Computed values

Within r2SCAN + T-matrix and Boltzmann transport, a substitutional Mo impurity at the In site in cubic indium(III) oxide (In site of C2 symmetry, charge state +2, 1 unpaired electrons, carrier scattering excluded, 1×10^20 cm^-3 defects) (remark: this method missed its lab check on dopants that give free carriers; the defect's scattering is probably a little low; leaves out scattering by the defect's spin or reorientation) is found to have a lattice thermal conductivity at 300 K (with only the defect's force-constant change) of 12.1 W/(m K).
interstitial H near the interface of Al2SiO5 on GaN(0001) (2.4 Å into the GaN from interface 2, the N face, (000-1), of GaN against Al2SiO5, bonded to 1 Ga + 1 N at charge +1, bonded to 2 Ga at charge -1) was studied in HISS (remark: one site in one model; shallow levels aren't counted), where its stable charge with the Fermi level at the VBM of GaN equals 1 e and its stable charge with the Fermi level at the CBM of GaN equals -1 e.
Within r2SCAN molecular dynamics, the recoil ejection of RuO from the surface of clean Ru(10-10) + 13.1 O/nm² (RuO incl. shared ligands, outward surface-normal recoil of 10.74 eV (one trajectory), 8 Ru-Ru, 2 Ru-O, 2 O-Ru surface bonds, Ru 1.59 Å below the top atom, 0.92 nm² cell, 0 K) is found to have a force pulling the RuO back (at 146.07 fs) of 1.22 eV/Å and a force pulling the RuO back (at 200.06 fs) of 0.66 eV/Å.
Within DFT-PBEsol, the band of the symmetric C-H stretch of CH3 bonded to Si (3 modes per cell) at the reacting site before the step O-SiMe3* + InMe3 → O-InMe2* + SiMe4 (earlier: SiMe3(NMe2) binds at O-H and loses NMe2 as HNMe2) on OH-terminated α-cristobalite SiO2(101) with 4.9 single Si-OH groups per nm² (slab model with a cell area of 1.6 nm²) (remark: such values missed their lab check in r2SCAN+rVV10) is found to have a harmonic wavenumber (intensity-weighted mean) of 2945 cm-1.
A Zn atom (bonded to 3 O; to 4 O without the defect; 2.56 Å from the defect) at an O vacancy holding one H (charge -1; as H on metal; the missing O was bonded to 1 Ga and 3 Zn; nearest metals Ga at 1.8 Å, Zn at 2.6 Å, Zn at 2.6 Å, Zn at 2.7 Å and Ga at 2.8 Å) in amorphous oxide of Ga and Zn in the atomic ratio 1:1 was studied in LAK on r2SCAN geometries (remark: such values missed their lab check; a learned potential made the glass; metals trap two of the electrons; includes a lasting rearrangement of the glass; the sign means little, as η is near 1), where its quadrupole coupling C_Q of ⁶⁷Zn equals -19.1 MHz.
Within HSE06-D3(BJ)//r2SCAN+rVV10, the reaction Mg* + 2 Cl* + Htfac(g) → Mg vacancy + MgCl(tfac)(g) + HCl(g) (tfac = trifluoroacetylacetonate) at a top Mg atom (originally bonded to 5 Cl) on MgCl2(10-14) slab (in-plane supercell area: 1.56 nm2) (remark: r2SCAN+rVV10 missed its lab check on which materials etch) is found to have an overall reaction energy per atom removed of 2.85 eV.
Within DFT-HSE06, interstitial oxygen near the interface between amorphous HfO2 and the underlying amorphous Al2O3 (on the a-Al2O3 side, 1.5 Å from interface 1, bonds: 2 O at charge +2, 2 Al and 1 Hf at charge -2) (remark: one site in one model; a metastable level; not converged with the cell's size; this method missed its lab check) is found to have a transition level above valence band of amorphous Al2O3 (-1/-2) of 1.35 eV and a transition level below conduction band of amorphous Al2O3 (-1/-2) of 4.09 eV.
Sn on Ga's site with added H near the interface of amorphous HfO2 on amorphous InGaZnO4 (1.2 Å into the amorphous InGaZnO4 from interface 1) was studied in DFT-r2SCAN (remark: one site in one model; this method missed its lab check), where its O-H bond length (charge state +2) equals 1.003 Å, its harmonic O-H stretch wavenumber (charge state +2) equals 2972 cm-1, its anharmonic O-H stretch wavenumber (charge state +2) equals 2524 cm-1, its harmonic O-D stretch wavenumber (charge state +2) equals 2164 cm-1 and its anharmonic O-D stretch wavenumber (charge state +2) equals 1937 cm-1.
Within r2SCAN with HSE06 band edges, Au on Si's site in Si2CN4 (Aea2) is found to have a zero phonon line (electron capture at charge -1) of 3.03 eV, a relaxation energy (electron capture at charge -1) of 0.74 eV, a mean phonon energy (electron capture at charge -1) of 81 meV, a classical barrier to nonradiative capture (electron capture at charge -1) of 1.77 eV and an emission width at 300 K (electron capture at charge -1) of 0.60 eV.
Within r2SCAN ΔSCF on HSE06 geometries, an O atom (bonded to 3 Al at 1.70 to 1.87 Å; 2.5 Å from the defect's centre; 3.1 Å into the amorphous Al2O3 from the interface) at an O vacancy (charge 0; 3.5 Å into the amorphous Al2O3 from the interface) in a stack of Ge(001) with an overlayer of Al2O3 (remark: atoms' shifts narrowly missed their lab check; one small model of the interface) is found to have a core-level O 1s binding-energy shift (relative to the mean line inside the amorphous Al2O3 without the defect) of -0.66 eV.
Within PBE0-D3(BJ)/SMD//B3LYP-D4 with no outer waters, the aqueous equilibrium [CuBr(H2O)4]⁺ + Br⁻ ⇌ [CuBr2(H2O)3] + H2O (remark: the same calculation in ωB97M-V/SMD missed its lab check; the method's mean absolute error on like measurements is 10.0 log units) is found to have a log10 of the binding constant at 25 °C of 7.1.
Within DD-PBE0 on HSE06 geometries, a pair made of a substitutional Li impurity at the Ga site and a substitutional In impurity at the Ga site in α-gallium(III) nitride (charge 0, spin 1, about C1 symmetry, nucleus: Ga with 4 N at 1.92 to 1.94 Å, 1.94 Å from the atom with the most spin) (remark: the isotropic part lacks core polarization) is found to have an isotropic ⁶⁹Ga hyperfine coupling a of -50.6 MHz and an axial ⁶⁹Ga hyperfine coupling b (A∥ = a + 2b) of 0.92 MHz.